harmonic transition-state theory on optB88-vdW//rev-vdW-DF2 predicts that the reaction Rh(CH2CHCH2)(CO)2* → Rh(CO)2* + CH2CHCH2* on Si-terminated MnP-type RhSi(011) (axes b < a < c) precovered with 20.2 Rh per nm² (1.58 nm² cell) (remark: the same calculation in rev-vdW-DF2 missed its lab check on clean surfaces' barriers; the surface itself rearranges; may be too fast, as any rise to the separated fragments isn't counted) has a reactive sticking coefficient at 300 °C (log10) of 0.0.
r²SCAN gives an O atom (bonded to 3 In; 3.63 Å from the defect) at an O vacancy (charge +2; the missing O was bonded to 3 In; nearest metals In at 2.0 Å, In at 2.5 Å, In at 3.4 Å, In at 3.5 Å and In at 3.7 Å) in amorphous indium-zinc oxide (2:1 In:Zn) (remark: not checked against measurements; a learned potential made the glass; without the cell's charged background, about 0.2 eV higher per unit of positive charge; with the core hole its sign may differ) an initial-state O 1s core-level shift (CLS) from the mean O binding energy in the defect-free film of -0.71 eV and a defect-induced initial-state shift in the O 1s binding energy of the same atom of -0.15 eV.